Simulation summary

When Ga on Si's site next to P on C's site in 4H-SiC in P63mc (4H polytype, charge 0, Cs symmetry) is calculated with RPBE at r²SCAN's lattice, the mean distance from P to 3 Si neighbours (for the defect's P) is 2.128 Å.